DFT results

Compound, Symmetry, Case, Method, Formation energy [eV]
monoclinic NiPd3Si4, C2/m, "neutral V_Ni defect, Ni-rich growth conditions", r2SCAN meta-GGA, 1.0
Ti3V2W(PO4)6, R3, "neutral W vacancy, W-rich", r2SCAN+U, 3.3
rhombohedral Al3SbTe3, R3m, "neutral V_Al defect, Al-rich growth conditions", r2SCAN+rVV10, 1.8
tetragonal MnTi3N4, P4/mmm, "neutral V_N defect, N-rich growth conditions", r2SCAN meta-GGA, 1.6
tetragonal NaSr4SiS4, P-42_1m, "neutral V_S defect, S-rich growth conditions", r2SCAN meta-GGA, 5.0
CaPb2MgO6, R3, "neutral O vacancy, O-rich", r2SCAN meta-GGA, 2.1
orthorhombic Zr2BN, Cmcm, "neutral V_N defect, N-rich growth conditions", r2SCAN meta-GGA, 4.0
orthorhombic Pt2PdSi, Pnma, "neutral V_Pd defect, Pd-rich growth conditions", r2SCAN meta-GGA, 1.1
hexagonal HfAuGa, P6_3mc, "neutral V_Ga defect, Ga-rich growth conditions", r2SCAN meta-GGA, 2.4
triclinic Cu2C3S3, P-1, "neutral V_S defect, S-rich growth conditions", r2SCAN meta-GGA, 2.6
tetragonal Li13AlSi2Te4, P-4m2, "neutral V_Te defect, Te-rich growth conditions", r2SCAN+rVV10, 4.1
rhombohedral Sc3Ti2N5, R-3m, "neutral V_N defect, N-rich growth conditions", r2SCAN meta-GGA, 3.7
trigonal Li23Zr12N23, P31m, "neutral V_N defect, N-rich growth conditions", r2SCAN meta-GGA, 4.2
orthorhombic gadolinium scandate, -, "neutral V_Sc defect, Sc-rich growth conditions", r2SCAN meta-GGA, 14.6
rhombohedral Al3RuO6, R3, "neutral V_O defect, O-rich growth conditions", r2SCAN meta-GGA, 5.4
trigonal KNa13Ra7Ba14Hg7As14S14, P3, "neutral V_S defect, S-rich growth conditions", r2SCAN meta-GGA, 4.7
tetragonal SrPb2Bi, P4/mmm, "neutral V_Bi defect, Bi-rich growth conditions", r2SCAN+rVV10, 1.1
HgCd2O3, R-3m, "neutral Cd vacancy, Cd-rich", r2SCAN meta-GGA, 5.3
cubic ScHfZn4, F-43m, "neutral V_Hf defect, Hf-rich growth conditions", r2SCAN meta-GGA, 1.3
cubic Ba2HfZrO6, Fm-3m, "neutral V_O defect, O-rich growth conditions", r2SCAN meta-GGA, 7.1
orthorhombic RbB4CN3, Pccn, "neutral V_N defect, N-rich growth conditions", r2SCAN meta-GGA, 7.1
Mg2Pd6B, Fm-3m, "neutral Mg vacancy, Mg-rich", r2SCAN meta-GGA, 3.5
tetragonal Na16Hg3Te8, I4/mmm, "neutral V_Te defect, Te-rich growth conditions", r2SCAN+rVV10, 3.7
monoclinic Mg2Nb2O7, C2/m, "neutral V_O defect, O-rich growth conditions", HSE06 hybrid DFT, 5.3
RhZr2Te6, R-3m, "neutral Zr vacancy, Zr-rich", r2SCAN meta-GGA, 4.8
orthorhombic Ta2VN5, Cmcm, "neutral v_N defect, N-rich growth conditions", r2SCAN meta-GGA, -0.5
SrPbTe2, R-3m, "neutral Te vacancy, Te-rich", r2SCAN+rVV10, 3.3
tetragonal Mg3CdTe4, I-42m, "neutral V_Cd defect, Cd-rich growth conditions", r2SCAN+rVV10, 3.5
Sc2GeSe4, R-3m, "neutral Se vacancy, Se-rich", r2SCAN+rVV10, 2.9
orthorhombic RbBaSbO4, P2_12_12_1, "neutral V_O defect, O-rich growth conditions", r2SCAN meta-GGA, 2.2
hexagonal KCuSe, P6_3/mmc, "neutral V_Cu defect, Cu-rich growth conditions", r2SCAN meta-GGA, -0.3
Bi2O2(C4O4), C2/m, "neutral O vacancy, O-rich", r2SCAN+rVV10, 3.9